DFT results

r2SCAN+rVV10 gives Y2I3 in C2/m a distance between the nearest yttrium and iodine atoms of 3.02 Å.

r²SCAN predicts that CePtSn in P-62m has a distance between the nearest platinum and tin atoms of 2.82 Å and a distance between the nearest cerium and platinum atoms of 3.10 Å.

r²SCAN predicts that Pt2SnSi in Pmmn has a distance between the nearest platinum and silicon atoms of 2.45 Å and a distance between the nearest platinum and tin atoms of 2.77 Å.

r2SCAN+rVV10 predicts that C6H18F4GeP2 in P2_1/c has a distance between the nearest carbon and hydrogen atoms of 1.09 Å, a distance between the nearest carbon and phosphorus atoms of 1.80 Å and a distance between the nearest germanium and fluorine atoms of 1.84 Å.